HSE06 with spin–orbit coupling run on tetragonal ordered Mg0.25Zn0.75Se (space group I-42m), free carriers (electrons) finished: Seebeck coefficient (1e+18 cm⁻³ doping, 300 K) = -257 μV/K, Seebeck coefficient (1e+19 cm⁻³ doping, 300 K) = -95 μV/K, Seebeck coefficient (1e+20 cm⁻³ doping, 300 K) = -25 μV/K
HSE06 with spin–orbit coupling run on monoclinic Sr2ScNbO6 (space group C2/m), mobile holes (h⁺) finished: maximum power factor per unit relaxation time (PF/τ) at 300 K = 26 ×10¹⁰ W/(m K² s), maximum power factor per unit relaxation time (PF/τ) at 600 K = 52 ×10¹⁰ W/(m K² s), maximum power factor per unit relaxation time (PF/τ) at 900 K = 64 ×10¹⁰ W/(m K² s)
DFT-r2SCAN run on triclinic barium tetraphosphate (space group P-1) finished: O a-axis RMS displacement at 298 K = 0.126 angstrom, rms displacement u_rms of O along [010] at T = 298 K = 0.117 angstrom, rms displacement of O along c at 298 K = 0.128 angstrom
r2SCAN with spin–orbit coupling run on Zr2TiNi2Pd2As4 (space group Pm), electrons (remark: The undoped crystal's own electrons and holes change the coefficient by 10 μV/K or more up to 10²¹ per cm³ at 300 K, up to 10²¹ at 600 K and up to 10²¹ at 900 K, and the second set's often at heavier doping and lower temperature too. Those values hang on the overlap, and on giving electrons and holes the same relaxation time. r2SCAN can close a real gap. HSE06 gives these bands no gap) finished: Seebeck coefficient (1e+18 cm⁻³ doping, 900 K) = -7 μV/K, Seebeck coefficient (1e+19 cm⁻³ doping, 900 K) = -7 μV/K, Seebeck coefficient (1e+20 cm⁻³ doping, 900 K) = -11 μV/K, Seebeck coefficient (1e+21 cm⁻³ doping, 900 K) = -44 μV/K
r2SCAN+rVV10 run on monoclinic Sn2WO5 (space group P2_1/c), 300 K finished: lattice component of thermal conductivity (κl) = 1.2 W/mK, kL (no isotope scattering) = 1.2 W/mK, phonon thermal conductivity for a grain size of 100 nm = 0.99 W/mK, lattice thermal diffusivity αL = 0.58 mm²/s, constant-volume heat capacity = 2.00 MJ/(m³ K), heat-capacity-weighted phonon–phonon linewidth in per cent of frequency = 3.5
DFT-r2SCAN run on hexagonal Nb3S4 (space group P6_3/m) finished: a-axis thermal pressure coefficient at 300 K = 2.1 MPa/K, b-axis thermal pressure coefficient at 300 K = 2.1 MPa/K, ∂Pc/∂T at constant strain at 300 K = 2.7 MPa/K
r2SCAN+U and HSE06 run on Zn2VO4 (space group Imma) finished: optical dielectric constant = 4.68, ionic contribution to the dielectric constant = 14.5, RI = 2.16, birefringence δ = 0.221, normal-incidence reflectance below the band gap = 0.135, αe = 9.72 Å³ per formula unit
r2SCAN+rVV10 and r2SCAN run on Ba4OBr6 (space group P63mc) finished: C11 = 52.8 GPa, C12 = 25.3 GPa, C13 = 22.3 GPa, C33 = 39.6 GPa, C44 = 11.9 GPa
DFT-r2SCAN run on monoclinic La5Ti2O12 (space group C2/m) finished: volume per atom = 15.2 A^3/atom
r2SCAN+rVV10 run on monoclinic LiAuI4 (space group P2_1/c) finished: one-dimensional r.m.s. amplitude of vibration of lithium atoms at 298 K = 0.212 angstrom, one-dimensional r.m.s. amplitude of vibration of gold atoms at 298 K = 0.135 angstrom, one-dimensional r.m.s. amplitude of vibration of iodine atoms at 298 K = 0.155 angstrom
r2SCAN with spin–orbit coupling run on rhombohedral ordered Hg0.5Cd0.5Te0.5Se0.5 (space group R3m), mobile holes (h⁺) (remark: The undoped crystal's own electrons and holes change the coefficient by 10 μV/K or more up to 10¹⁹ per cm³ at 300 K, up to 10¹⁹ at 600 K and up to 10²⁰ at 900 K, and the second set's often at heavier doping and lower temperature too. Those values, of which some even have their sign reversed, hang on the overlap, and on giving electrons and holes the same relaxation time. r2SCAN can close a real gap. HSE06 gives these bands a gap of 0.10 eV) finished: (PF/τ)_max (300 K, abs(S) ≥ 100 μV/K) = 3.4 ×10¹⁰ W/(m K² s)
DFT-HSE06 run on tetragonal Sr2NiN2 (space group I4/mmm) finished: optical dielectric constant = 5.52, RI = 2.35, birefringence δ = 0.424, normal-incidence reflectance below the band gap = 0.162, αe = 13.0 Å³ per formula unit